First-principles data

We ran r2SCAN+rVV10 on Cs₂PrNdS₄ (P2/m) (remark: 4f levels left out) and found that its energy above the convex hull is 3 meV atom⁻¹ and its calculated density is 4.53 g/cm³.

We ran r2SCAN+rVV10 on C₁₁H₁₀Cl₂N₂O₉ (P2₁2₁2) and found that its n-type DOS effective mass is 5.0 mₑ, its effective density of states in the conduction band at 300 K is 2.8e+20 cm^-3, its CB1–CB2 separation is 0.00 eV, its valence-band hole effective mass is 31 mₑ, its density of states effective mass of holes is 20 mₑ and its NV (300 K) is 2.2e+21 cm^-3.

We ran DFT (r2SCAN) on Cs₂TlPb₂F₇ (C2/m) and found that its average volume per atom is 22.9 Å3/atom.

When MnFe₃As₄ (Pm) is calculated with DFT (r2SCAN) (remark: metallic, and in good metals electrons carry most of the heat), the bulk-to-shear modulus ratio is 1.07, the longitudinal sound velocity is 4.79 km s⁻¹, the transverse speed of sound is 3.09 km s⁻¹, the Debye velocity is 3.39 km s⁻¹, the Debye temperature (ΘD) is 412 K and the κL,min is 1.0 W m⁻¹ K⁻¹.